DFT results

Crystal, Case, Theory, Remark, Result
"fluorinated anatase TiO2(001), with 4.7 terminal F per nm², after adsorbing 6.2 HF per nm²", 1.28 nm² cell, r2SCAN+rVV10, "a rebuilt layer, which a real surface needn't reach", mean Bader charge (added F bonded to 2 Ti) -0.73 e; mean F-Ti bond length (added F bonded to 2 Ti) 1.955 Å
"half-OH, half-H terminated Ge(100)-(2×1) surface (one of each per dimer, every OH on the same side of the row) with Cl in place of 1.6 OH per nm²", 1.28 nm² supercell, r2SCAN+rVV10, -, mean Bader charge (added Cl bonded to 1 Ge) -0.56 e; mean Cl-Ge bond length (added Cl bonded to 1 Ge) 2.191 Å
initially unpassivated GaAs(110) with hydrogen adsorbed to an areal density of 1.5 atoms/nm², 1.35 nm² supercell, r2SCAN+rVV10, -, mean Bader charge (added H bonded to 1 Ga) -0.35 e; mean H-Ga bond length (added H bonded to 1 Ga) 1.552 Å
"GaN(10-10), with one F on each top Ga and one H on each top N, after adsorbing 1.0 HF per nm²", 0.99 nm² cell, r2SCAN+rVV10, -, mean Bader charge (added H bonded to 1 F) 0.76 e; mean H-F bond length (added H bonded to 1 F) 0.946 Å